Simulation summary

Q: What does r2SCAN+rVV10 give for MoOCl4 adsorbed on a full inhibitor layer of acetic acid (bound by AcOH → C2H3O2* + ½ H2; 5.6 per nm²) on bare TiN(100) (1.78 nm² cell) (remark: not checked against measurements; the adsorbed precursor is ionized, so this holds only at about one per cell)?
A: The molecular adsorption energy, E(surface + molecule) − E(surface) − E(molecule) is -2.25 eV.

Task: estimate the rev-vdW-DF2//r2SCAN+rVV10 result for bis(acetylacetonato)dioxomolybdenum adsorbed on a full inhibitor layer of (dimethylamino)trimethylsilane (bound by SiMe3(NMe2) → SiC5H14N* + ½ H2; 2.0 per nm²), less one molecule per cell, on bare molybdenum(110) (1.54 nm² periodic slab model) (remark: not checked against measurements; its electronic state is in doubt).
Answer: molecular adsorption energy, E(surface + molecule) − E(surface) − E(molecule) -5.10 eV

Task: estimate the r2SCAN+rVV10 result for (cyclopentadienyl)trimethoxohafnium adsorbed on a full inhibitor layer of (dimethylamino)trimethylsilane (bound by SiMe3(NMe2) + H* → SiC3H9* + C2H7N; 2.8 per nm²), less one molecule per cell, on a-SiO2 with a surface OH coverage of 4.1 per nm² (1.45 nm² periodic slab model) (remark: not checked against measurements; one patch of a glass that a learned potential made; the slab has a lower form).
Answer: molecular adsorption energy, E(surface + molecule) − E(surface) − E(molecule) -0.75 eV

Q: What does optB88-vdW//r2SCAN+rVV10 give for MoCl5 adsorbed on a full inhibitor layer of butanethiol (bound by BuSH → C4H9S* + ½ H2; 6.1 per nm²), less one molecule per cell, on bare copper(111) (1.48 nm² periodic slab model) (remark: not checked against measurements; it binds more strongly between the inhibitors; the adsorbed precursor is ionized, so this holds only at about one per cell)?
A: The molecular adsorption energy, E(surface + molecule) − E(surface) − E(molecule) is -1.65 eV.

Q: What does r2SCAN+rVV10 give for HfCl4 adsorbed on a full inhibitor layer of diethyl disulfide (bound by Et2S2 → 2 C2H5S*; 2.5 per nm²) on bare ruthenium(0001) (1.57 nm² periodic slab model) (remark: not checked against measurements; it binds more strongly between the inhibitors; the inhibitors move aside, over an unknown barrier)?
A: The molecular adsorption energy, E(surface + molecule) − E(surface) − E(molecule) is -0.83 eV.

Task: estimate the rev-vdW-DF2//r2SCAN+rVV10 result for MoO2Cl2 adsorbed on a full inhibitor layer of aniline (bound by aniline → C6H6N* + ½ H2; 2.0 per nm²) on bare W(110) (1.48 nm² cell) (remark: not checked against measurements).
Answer: molecular adsorption energy, E(surface + molecule) − E(surface) − E(molecule) -4.00 eV

Q: What does r2SCAN+rVV10 give for (ethylcyclopentadienyl)(pyrrolyl)ruthenium adsorbed on β-Si3N4(0001) surface with OH and NH densities of 6.0 and 6.0 nm⁻², respectively (1.50 nm² periodic slab model) (remark: not checked against measurements; the slab has a lower form)?
A: The molecular adsorption energy, E(surface + molecule) − E(surface) − E(molecule) is -1.06 eV.

Q: What does r2SCAN+rVV10 give for tetrakis(dimethylamido)hafnium adsorbed on a full inhibitor layer of butylphosphonic acid (bound by BuPO3H2 + OH* → PC4H10O3* + H2O; 3.3 per nm²) on a-HfO2 with a surface OH coverage of 6.7 per nm² (1.19 nm² periodic slab model) (remark: not checked against measurements; one patch of a glass that a learned potential made)?
A: The molecular adsorption energy, E(surface + molecule) − E(surface) − E(molecule) is -0.78 eV.